{"formula": "Mg1 Pb3 S3 Se1", "sg": "I-43m, No. 217", "xc": "r2SCAN+rVV10", "density [g/cm³]": 6.86, "cohesive energy [eV/atom]": 3.75}
{"formula": "N6 Si2 Ta3", "sg": "P6_3/mmc, No. 194", "xc": "r²SCAN", "density [g/cm³]": 9.58, "energy above competing phases [meV/atom]": 73, "cohesive energy [eV/atom]": 6.87, "states at Fermi level [per eV per atom]": 0.32}